Pd10InHgSe2 (space group I4/mmm), +2% biaxial strain in the (001) plane
functional: PET-MAD-S 1.6 (machine-learned potential)
energy relative to the unstrained cell: 4.953 meV/atom
mean in-plane stress, positive in tension: 2.325 GPa

Ta3Pd2 (space group I4/mmm), +1.5% biaxial strain in the (100) plane
functional: EAM (force field)
energy relative to the unstrained cell: 2.962 meV/atom
mean in-plane stress, positive in tension: 1.821 GPa

monoclinic CaNb2S6 (space group #12), [100] axis strained uniaxially by -3%
functional: r2SCAN
energy relative to the unstrained cell: 3.305 meV/atom
uniaxial stress, positive in tension: -1.341 GPa

rhombohedral Pt3Cu4 (space group #160), (0001)-plane biaxial strain: +2%
functional: MEAM (force field)
energy relative to the unstrained cell: 8.959 meV/atom
mean in-plane stress, positive in tension: 5.082 GPa